Simulation summary

[MACE-MPA-0 (machine-learned potential)] NaLiNb2O6 in R3: heat of formation = -2.60 eV atom⁻¹
[MACE-MPA-0 (machine-learned potential)] D022-TiGa3 in I4/mmm: heat of formation = -0.37 eV atom⁻¹
[MACE-MPA-0+D3(BJ) (machine-learned potential)] monoclinic ZrPtS2Se2 in #6, atomically thin sheet, 1 layer thick: heat of formation = -0.74 eV atom⁻¹
[MACE-MPA-0 (machine-learned potential)] rhombohedral HfNbC2 in #166: heat of formation = -0.82 eV atom⁻¹
[DFT-PBE] orthorhombic NiCoIrSi6 in #44: heat of formation = -0.45 eV atom⁻¹
[DFT-PBE] RuCuAl2 in Cmme: heat of formation = -0.49 eV atom⁻¹
[PBEsol+D3] CuPt-ordered InGaAs2 (remark: doubtful: it includes the strain energy of another functional's geometry): heat of formation = -0.21 eV atom⁻¹
[DFT-r2SCAN] YScNb2O8 in P2 (remark: doubtful: it includes the strain energy of another functional's geometry): heat of formation = -3.44 eV atom⁻¹